rev-vdW-DF2 run on ZnGeS2 (space group P3m1) finished: hole mass (harmonic mean over directions) = 0.735 m_e, shear modulus (Hill average) = 28.74 GPa, Young's modulus (Hill average) = 73.73 GPa, elastic constant C11 = 111.1 GPa, elastic constant C12 = 39.16 GPa
WC run on rhombohedral LaCuO3 finished: formation energy = -2.06 eV per atom
PBEsol run on YZrBi (space group P4/nmm) (remark: without LO-TO splitting) finished: highest zone-center phonon frequency = 223 cm⁻¹
LDA run on TiTe3 (space group P21/m) finished: density of states within about 0.4 eV of the Fermi level = 0.409 states/eV per atom
HSE06 run on Hf2Ta2Al3 (space group P6/mmm) finished: formation energy = -0.26 eV per atom
r²SCAN run on Ag2ZnSnS3Te (space group Cm) finished: lattice constant a = 8.162 Å, lattice constant b = 7.838 Å, lattice constant c = 7.432 Å, density = 5.209 g/cm³, mean distance to the nearest neighbour = 2.449 Å, β of the conventional cell = 123.3 °
PBEsol run on TaPdCu4 (space group F-43m) finished: volume = 12.6 Å³ per atom
PBEsol run on Nb2Co (space group I4/mcm), +3% biaxial strain parallel to (110) (remark: without LO-TO splitting) finished: highest zone-center phonon frequency = 288 cm⁻¹